Simulation summary

| compound | space group | system | method | result | experimental value |
|---|---|---|---|---|---|
| IrCoGd2B4 | Pmn21 | (011) facet | r2SCAN+rVV10 | E_surf 2.0 J/m^2 | - |
| IrRe7 | P-6m2 | - | r²SCAN | formation energy from the elements -0.1 eV/atom | - |
| SnBeP2 | I-42d | temperature: 300, grain: 20, mass of: Be, mass: 118.7 | Boltzmann equation in PET-MAD, on a structure that the potential relaxed and DFT didn't, with Be's mass set to 118.7 | MLIP-BTE ⟨κl⟩ at 300 K with one element assigned a different mass 45.93 W/(m·K); largest eigenvalue of the κl tensor at 300 K (Peierls–Boltzmann equation, machine-learned force field, mass of one species rescaled) 46.05 W/(m·K); lowest directional κL at 300 K from the phonon Boltzmann transport equation using a machine-learning interatomic potential, with one element's mass modified 45.88 W/(m·K); MLIP-BTE phonon thermal conductivity anisotropy factor (highest/lowest direction) at 300 K with one element's atomic mass modified 1.00; mean lattice thermal conductivity κl at 300 K from Boltzmann transport using an ML potential, with all elements monoisotopic and one assigned a different mass 52.58 W/(m·K); average fractional linewidth Γ/ω at T = 300 K from the ML-potential phonon BTE with a fictitious mass for one atomic species 0.28 % | - |
| Al10MgO16 | R3m | - | r²SCAN | mass density 3.64 g/cm^3; energy above the convex hull of competing phases 30 meV atom⁻¹; E_coh 6.34 eV/atom | - |
| MnFeNi6 | P4/mmm | - | r²SCAN | resistivity × mean free path (ρλ) 10.1 10⁻¹⁶ Ω m²; resistivity–mean free path product along the most favorable axis 10.1 10⁻¹⁶ Ω m²; highest ρλ among the transport axes 10.1 10⁻¹⁶ Ω m²; spin polarization of the current (negative for minority spin) 67 % | - |
| CuAl4 | P4/nmm | - | r2SCAN, for the best-conducting or the mean polarisation | lowest plasmon energy for the most conductive or the average polarisation 16.09 eV | - |
| Ir3Os2 | R-3m | - | r²SCAN | formation energy from the elements 0.0 eV/atom | - |
| GaAlO3 | Pnma | - | r²SCAN | K0 194 GPa | - |
| RhCsTe2 | P63/mmc | - | r2SCAN+rVV10 | modulus of rigidity (G) 25 GPa; Young modulus 63 GPa | - |
| AlGaCdSiAs4 | Pc | - | r2SCANh | ε_inf 9.61; lowest zone-center optical phonon frequency 52 cm⁻¹; frequency of the highest optical mode at the Γ point (LO–TO splitting included) 416 cm⁻¹ | - |
| LiAlF4 | P21/c | - | HSE | calculated Eg^dir 10.28 eV | - |
| Be3MgB2N2 | R3m | - | r²SCAN | mass density 2.68 g/cm^3; energy above the convex hull of competing phases 46 meV atom⁻¹; E_coh 5.17 eV/atom; DOS at the Fermi level 0.04 per eV per atom | - |
| GaRbTe2 | C2/c | - | r²SCAN | r2SCAN high-frequency relative permittivity 5.49 | - |
| SnSiSe4 | I-42m | - | r2SCAN+rVV10 | magnetic moment 0.0 μB per atom | - |
| La2AlI3 | P21/c | (001) surface | r²SCAN | vacuum work function 3.8 eV | - |
| Ge3SiS8 | Cc | - | r²SCAN | r2SCAN high-frequency relative permittivity 4.93 | - |
| SnGeTe2 | Pm | - | r2SCAN+rVV10 | K0 35 GPa | - |
| CaPtO3 | Cmcm | (001) surface | r²SCAN | E_surf 1.7 J/m^2 | - |
| Pt4NiS5 | P42/mmc | (001) facet, spin-unpolarized | r²SCAN | E_surf 0.9 J/m^2 | - |
| AuPd3Sb6Te2 | R-3 | - | the bands' velocities (r2SCAN, with PBEsol's spin-orbit correction) | unscreened free-carrier plasma energy (r2SCAN meta-GGA, any SOC correction included) 3.62 eV | - |
| LiB | R-3m | - | r2SCAN+D4 | calculated E_gap 0.0 eV | - |
| Ga3Hg2Cu3Ge4Te16 | P-4 | - | r²SCAN | mass density 5.93 g/cm^3; energy above the convex hull of competing phases 24 meV atom⁻¹; E_coh 2.79 eV/atom | - |
| BeZn3S4 | I-42m | - | r²SCAN | formation energy from the elements -1.0 eV/atom | - |
| wolframite-type magnesium tungstate | P2/c | - | r2SCANh | static relative permittivity 13 | static permittivity = 18 (298 K, eps22 component, 5-500 kHz) |
| BiTcNbLi | F-43m | temperature: 300, bands: hse06, carriers: holes, doping: 19 | r2SCAN's bands fitted to HSE06's (with spin-orbit coupling) | energy gap Eg of the band structure used, at the HSE06+SOC level 0.52 eV | - |
| AlIr4Ta3 | P4/mmm | - | r2SCAN, Reuss's bound at 300 K | r2SCAN-calculated K_Reuss at 300 K 275.8 GPa | - |
| CoFe3Hf2 | R-3m | - | phonons alone in PBEsol, with the spins held in order, at 300 K | phonon-limited electrical resistivity at 300 K 31.57 μΩ-cm; phonon-limited electron mean free path at 300 K 4.6 nm | - |
| Ni2CaSrH6 | Fm-3m | (221) facet, spin-unpolarized | r²SCAN | vacuum work function 2.4 eV | - |
| BaLa2S2F4 | I4/mmm | (101) surface | r²SCAN | E_surf 0.6 J/m^2 | - |
| wurtzite beryllium sulfide | P63mc | temperature: 300 | HSE | lattice thermal conductivity (LTC) along the highest-LTC direction, HSE06-BTE, 300 K 136.39 W/(m·K); Tr(κL)/3 of the isotope-pure crystal at 300 K from the phonon Boltzmann equation with HSE06 144.01 W/(m·K); τ_4ph⁻¹/τ_tot⁻¹ for heat-carrying phonons at T = 300 K (HSE06, Boltzmann equation) 4.8 %; phonon mean-free-path at a normalised accumulated thermal conductivity of 0.5 at 300 K (Peierls–Boltzmann equation, HSE06) 189.5 nm; a-axis lattice thermal conductivity at 300 K (BTE, HSE06) 136.39 W/(m·K); phononic thermal conductivity κph parallel to the crystallographic b axis at 300 K from the BTE at the HSE06 level 136.39 W/(m·K) | - |
| Sc2Zn2O5 | R3m | (01-12) facet | r²SCAN | E_surf 1.2 J/m^2 | - |
| Pd2NiS3 | P42/mmc | temperature: 300 | Boltzmann equation in PET-MAD, on a structure that the potential relaxed and DFT didn't | MLIP-BTE fraction of phonon thermal conductivity arising from intermode tunneling at 300 K 1.00 %; four-phonon scattering rate normalized to the total rate for heat-carrying phonons at 300 K (BTE with MLP force constants) 6.4 %; phonon mean free path at 50% cumulative lattice thermal conductivity at 300 K (BTE, machine-learning potential) 75.8 nm; κL along a at 300 K (MLIP, BTE) 26.82 W/(m·K); BTE-calculated LTC along the b axis at 300 K using a machine-learning force field (MLFF) 26.82 W/(m·K); lattice thermal conductivity along the c axis at 300 K (BTE, MLIP) 9.77 W/(m·K) | - |